First-principles data

perovskite SrTiO3 with 1 substitutional In_Ti and 1 interstitial H in 4 formula units, most favorable arrangement found, cell and ions relaxed, space group P1, referred to pseudo-cubic axes a ≤ b ≤ c; PBEsol on r2SCAN+rVV10 geometries (remark: not checked against measurements); average a-axis dynamical effective charge of strontium: 2.44 e; average Born effective charge of Sr along the b axis: 2.55 e; Born effective charge along c averaged over all Sr ions: 2.60 e; average a-axis dynamical effective charge of titanium: 6.62 e; average Born effective charge of Ti along the b axis: 6.02 e; Born effective charge along c averaged over all Ti ions: 5.47 e
wurtzite AlN doped with 50% Y on the cation sites, stress-free, Al24Y24N48 SQS supercell, one configuration, monodomain; DFT-PBEsol (remark: not checked against measurements); elastic stiffness coefficient c11 (Voigt notation): 202 GPa; elastic stiffness coefficient c12 (Voigt notation): 128 GPa; elastic stiffness coefficient c13 (Voigt notation): 112 GPa; elastic stiffness coefficient c33 (Voigt notation): 160 GPa; elastic stiffness coefficient c44 (Voigt notation): 74 GPa
wurtzite GaN doped with 16.7% Gd on the cation sites, (0001) film, -2% biaxial strain, one Ga40Gd8N48 SQS; DFT (LDA) (remark: not checked against measurements); electromechanical coupling factor kt²: 1.8 %
wurtzite Al0.83Sc0.17N doped with 2.08% Y on the cation sites, zero stress, single Al39Sc8YN48 SQS, homogeneous polarization switching via the nonpolar h-BN-like phase; HSE06 on r2SCAN+rVV10 geometries; calculated energy gap (at the transition state): 3.51 eV
isolated neutral Ir–Ir atom pair, lowest-energy spin-unrestricted solution found; scalar-relativistic r2SCAN; number of spin-up minus spin-down electrons with the atoms 1.1 Å apart: 2; number of spin-up minus spin-down electrons with the atoms 1.2 Å apart: 0.00; number of spin-up minus spin-down electrons with the atoms 1.3 Å apart: 0.00; number of spin-up minus spin-down electrons with the atoms 1.4 Å apart: 0.00; number of spin-up minus spin-down electrons with the atoms 1.5 Å apart: 0.00; number of spin-up minus spin-down electrons with the atoms 1.6 Å apart: 0.00
H interstitial in a TaN(001)/amorphous HfO2/TaN(001) stack, interface 1, 7.7 Å from the electrode's outermost plane, within the amorphous HfO2, 8.0×10¹³ per cm²; LAK (remark: one site in one model); electrons donated by the defect to the electrode (Bader): -0.04; atoms-in-molecules (AIM) net charge on the hydrogen atom: -0.55 e
A15 Mo3Al (Pm-3n), J ⟂ [10-1] within the (111) surface plane, single crystal, Fuchs-Sondheimer-type diffuse surfaces with p = 0; r2SCAN + a Boltzmann size-effect model (remark: not checked against measurements; its bulk resistivity comes from a calculation that missed its lab check); ρ_film (5 nm, 295 K): 33.3 uOhm cm; ρ_film (10 nm, 295 K): 27.0 uOhm cm; ρ_film (20 nm, 295 K): 24.0 uOhm cm
HF on mono-Br-terminated Si(100)-(2×1), both dimer atoms carrying one Br each, molecular adsorption, coverage 0.85 nm⁻²; HSE06-D3//r2SCAN+rVV10 (remark: not checked against measurements); electronic adsorption energy ΔE_ads, exothermic negative: -0.12 eV
electron-induced dipolar dissociation of gaseous GeCl2Br2 into Br⁻ and GeCl2Br⁺; r2SCAN-D4//ωB97X-D3(BJ) (remark: not checked against measurements); 0 K thermochemical limit for the reaction: 8.20 eV
InAl7N8 (Cm), interstitial Cr, an ordered alloy; DD-RSH-CAM (remark: a lower state may be missing; less sure for a partly filled d or f shell; this method missed its lab check); (2+/3+) level relative to the valence band maximum: 2.12 eV; (2+/3+) level's depth below the conduction band minimum: 3.11 eV; (+/2+) level relative to the valence band maximum: 3.47 eV; (+/2+) level's depth below the conduction band minimum: 1.76 eV
N-doped m-HfO2 (P21/c), 9.38% of anion sites substituted, with 4.69% compensating O vacancies, variable-cell relaxation to zero stress, Hf32O55N6 supercell; r2SCAN+rVV10; theoretical density: 10.105 g cm⁻³; effective phonon frequency of the polar modes: 341 1/cm
dissociative (e,2e) reaction of gas-phase WOBr leading to neutral WBr and the O⁺ ion; CCSD(T)//ωB97X-D3(BJ) (remark: not checked against measurements; a large triples correction); 0 K thermochemical limit for the reaction: 21.10 eV
zincblende Si0.5Ge0.5 (F-43m), S at an interstitial site, ordered phase of the alloy, lowest-energy point on the hopping path; DFT-HSE06 (remark: a rival form or path lies close; not checked against measurements); minimum principal component of the elastic dipole tensor for q = 0 (positive = expansive): 3.5 eV; P_2 (q = 0), elastic dipole tensor eigenvalue with P_1 ≤ P_2 ≤ P_3 (positive for expansion): 5.7 eV; highest principal component of the elastic dipole tensor, P_max (charge state 0, positive for expansion of the host): 24.2 eV
epsilon-Au3In, with lattice parameters ordered a < b; PBEsol + Boltzmann transport (remark: the same calculation in r2SCAN missed its lab check); electron mean free path in the a direction at 295 K, as the ρλ product over the electron-phonon resistivity: 11.2 nm; electron mean free path in the b direction at 295 K, as the ρλ product over the electron-phonon resistivity: 9.09 nm; electron mean free path λ along c at 295 K, from the ρλ product and the phonon-limited resistivity: 10.3 nm; current-weighted electron MFP along a at 295 K: 11.8 nm; current-weighted electron MFP along b at 295 K: 9.91 nm; c-axis electron mean free path at 295 K (current-weighted average): 11.0 nm
W at the Σ5 twist boundary on the (001) plane of bcc Mo, 1.01 solute atoms/nm²; DFT-r2SCAN (remark: this method missed its lab check; the solute's site lies off the boundary plane); segregation energy at the most stable site, relative to the most stable site in bulk Mo (negative = bound): 0.03 eV
amorphous phase of In-Ga-Zn-O with 1:3:2 cation stoichiometry, O atom (bonded to 2 Ga and 1 Zn; 3.51 Å from the defect) at an O vacancy holding one H (charge +1; as H on metal; the missing O was bonded to 1 In, 1 Ga and 1 Zn; nearest metals Zn at 1.8 Å, In at 2.2 Å, Ga at 2.7 Å, Zn at 3.3 Å and Zn at 3.7 Å); DFT-r2SCAN (remark: such values missed their lab check; a learned potential made the glass); oxygen-17 quadrupolar coupling C_Q: 5.17 MHz; asymmetry η_Q of the quadrupole coupling tensor: 0.39
W/TaN/W trilayer of bcc W(110) and Ta-terminated rock-salt TaN(111), 7 atomic planes thick, bottom/middle/top, surface cell ratio 6:5:6, ε_max = 1.3%, in-plane rotation of close-packed rows between adjacent crystals 19° (lower interface), 19° (upper interface); DFT-r2SCAN (remark: an idealized interface); upper-interface interlayer spacing, TaN–W: 2.40 Å; nearest-neighbour N–W spacing (minimum) between the TaN and the overlying W: 3.65 Å; nearest-neighbour Ta–W spacing (minimum) between the TaN and the overlying W: 2.63 Å
lanthanum-doped Hf0.5Zr0.5O2 in the polar Pca2_1 phase, La on 18.8% of cation sites with compensating V_O on 4.69% of O sites, zero external stress, one Hf13Zr13La6O61 SQS supercell, one domain, index 1 for the long axis and 3 for the polar axis, pointing along P relative to fluorite; DFT (LDA) (remark: not checked against measurements); elastic stiffness coefficient c11 (Voigt notation): 325 GPa; elastic stiffness coefficient c22 (Voigt notation): 347 GPa; elastic stiffness coefficient c33 (Voigt notation): 340 GPa; elastic stiffness coefficient c23 (Voigt notation): 134 GPa; elastic stiffness coefficient c13 (Voigt notation): 124 GPa; elastic stiffness coefficient c12 (Voigt notation): 135 GPa
zincblende GaAs, Cl atom occupying an As lattice site, charge +1, spin 1/2, about C3v symmetry, nucleus: Ga with 4 As at 2.45 Å, 4.0 Å from the atom with the most spin, mean of 3 alike; r2SCAN on HSE06 geometries (remark: this charge is never the stable one; the isotropic part lacks core polarization; in a test radical the isotropic part was over 25% off the all-electron value); isotropic hyperfine parameter a(⁶⁹Ga): 168 MHz; dipolar hyperfine coupling T(⁶⁹Ga) (A∥ = A_iso + 2T): 5.83 MHz
Ti (P63/mmc), interstitial N, under 1 bar each of NH3 and H2, if no compound forms; r2SCAN+rVV10 on rescaled r2SCAN geometries (remark: the same calculation in r2SCAN missed its lab check on heats of solution; beyond the dilute limit, so only a formal value); common logarithm of the equilibrium N-to-host atom ratio in solid solution at 100 °C: 51.2; common logarithm of the equilibrium N-to-host atom ratio in solid solution at 400 °C: 28.9; common logarithm of the equilibrium N-to-host atom ratio in solid solution at 800 °C: 18.8
reaction Rh(acac)(CO)2* → Rh(CH3C(O)CHC(CH2)O)(CO)2* + H* on Rh(111) precovered with 5.7 NH per nm², 1.57 nm² cell, acac: acetylacetonate; rev-vdW-DF2 (remark: the barrier may be too high, as the path starts above the reactants' lowest state); C-H bond length in the transition state (breaking bond): 1.41 Å; ν_imag of the transition state (magnitude, slab frozen): 714 1/cm; net charge on the adsorbate at the saddle point (Bader partitioning): -0.65 e; ZPE difference between transition state and initial state: -0.17 eV
aqueous-phase Si-O bond scission by HF in the SiGe oxide model cluster SiF3-OGe(OH)3, 3 additional explicit water molecules, 1 M etchant, associative mechanism; ωB97M-V/SMD//B3LYP-D4 (remark: this method missed its lab check); effective activation Gibbs energy at 25 °C (maximum rise above the lowest preceding minimum, reactants included): 32.6 kJ/mol; per-bond log10 TST rate (rate in s⁻¹) for 1 M etchant at T = 25 °C: 7.1; log10 k_Eyring (second order, per bond, k in L mol⁻¹ s⁻¹, dilute limit, 25 °C): 7.1
gas-phase reaction CaF2 → CaF + F; ωB97M(2)//PBE0-D3(BJ) (remark: not checked against measurements); bond-breaking enthalpy at 298 K: 569.9 kJ/mol
amorphous SiO2 surface with an OH density of 4.1 nm⁻², reaction O-H* + Zr(NMe2)4 → O-Zr(NMe2)3* + HNMe2 (Zr(NMe2)4 = tetrakis(dimethylamido)zirconium) at a full inhibitor layer of (dimethylamino)trimethylsilane (bound by SiMe3(NMe2) + H* → SiC3H9* + C2H7N; 2.8 per nm²), lateral cell area: 1.45 nm²; rev-vdW-DF2//r2SCAN+rVV10 (remark: not checked against measurements; one patch of a glass that a learned potential made; the slab has a lower form); E_TS relative to the separated reactants: 0.99 eV; reaction barrier from the adsorbed state: 1.60 eV; adsorbed-product state energy with respect to the isolated reactants: 0.37 eV; ΔE_rxn (separated reactants → separated products): 0.46 eV